Computed values

At the LAK on r2SCAN geometries level, Re-doped In2O3 (Ia-3, 9.5×10²⁰ cm⁻³, 3.12% of In sites substituted) (periodic supercell, dopant charge state q = 0, site next to 6 O, undoped r2SCAN cell parameters, site point group -3, SOC not included) (remark: not checked against measurements) shows an EF − E_CBM of 1.138 eV.

At the TASK on r2SCAN geometries level, BP (F-43m) with Si on 6.25% of the B sites (2.7×10²¹ cm⁻³) (periodic array of neutral dopants, at the undoped r2SCAN lattice, no spin-orbit coupling) (remark: not checked against measurements) shows a Fermi energy measured from the bottom of the conduction band in the dopant-free host with as many added electrons and a uniform neutralizing background of 0.500 eV.

At the LAK on r2SCAN geometries level, beta-Ga2O3 (C2/m) containing 1.6×10²¹ tantalum atoms per cubic centimeter in place of 4.17% of its gallium atoms (neutral dopant in a periodic supercell, site coordinated by 6 O, undoped r2SCAN lattice parameters, Cs site symmetry, without SOC) (remark: not checked against measurements) shows a Fermi energy referenced to the CBM (RBA, dopant-free host, same electron density) of 1.339 eV and a Fermi-level density of states N(EF) for the same number of electrons in rigid host bands of 2.3e+21 per eV per cm³.

At the LAK on r2SCAN geometries level, hydrogen-doped TiO2 in the anatase (I41/amd) structure (H on 1.56% of O sites, 9.1×10²⁰ H atoms per cm³) (periodically repeated neutral dopants, lattice constants fixed at the undoped r2SCAN values, no SOC) (remark: not checked against measurements) shows a Fermi energy referenced to the CBM (RBA, dopant-free host, same electron density) of 0.308 eV and a Fermi-level density of states N(EF) for the same number of electrons in rigid host bands of 5.4e+21 per eV per cm³.